{"formula": "tetragonal YNi4Sn2", "sg": "I4/mcm, No. 140", "xc": "r2SCAN", "computed band gap with SOC [eV]": 0.00}
{"formula": "TaCoAs", "sg": "P-62m", "xc": "r2SCAN", "computed band gap with SOC [eV]": 0.00}
{"formula": "TlSe-type InGaSe2", "sg": "I4/mcm, No. 140", "xc": "HSE06", "computed band gap with SOC [eV]": 0.00}
{"formula": "Sc6PtSe2", "sg": "P-62m", "xc": "r2SCAN", "computed band gap with SOC [eV]": 0.00}